r²SCAN-D4//ωB97X-D3(BJ) gives GaHF⁻ formation by electron attachment to gas-phase GaH<sub>2</sub>F with loss of a neutral hydrogen atom (remark: not checked against measurements) a thermochemical threshold energy at 0 K of 1.61 eV.

B2GP-PLYP-D3(BJ)//ωB97X-D3(BJ) predicts that O⁺ fragment ion production via e⁻ + CoOCl<sub>2</sub> → CoCl<sub>2</sub> + O⁺ + 2e⁻ in the gas phase (remark: not checked against measurements) has a thermochemical threshold energy at 0 K of 14.68 eV.

r²SCAN-D4//ωB97X-D3(BJ) gives the gas-phase dissociative ionization e⁻ + Si(O)MeF → SiMeF⁺ + O + 2 e⁻ (remark: not checked against measurements) a thermochemical threshold energy at 0 K of 14.92 eV.

ωB97M-V//ωB97X-D3(BJ) predicts that the gas-phase dissociative electron attachment e⁻ + MoO2Cl(NEtMe) → MoO2(NEtMe)⁻ + Cl (remark: not checked against measurements; far from the other functionals) has a thermochemical threshold energy at 0 K of 2.61 eV.